DFT results

hybrid DFT (HSE06) predicts that a (10-10) film of rubidium oxide (≈14 Å thick, Rb → Cs substitution at the outermost Rb sites) has a valence band maximum below the vacuum level of 2.3 eV.
hybrid DFT (HSE06) predicts that the neutral point defect Zn_Pt in Sc4PtZn2Ga (R-3m) (32-atom simulation cell, with respect to the elemental phases) (remark: doubtful: it includes the strain energy of another functional's geometry) has a formation energy of 2.1 eV.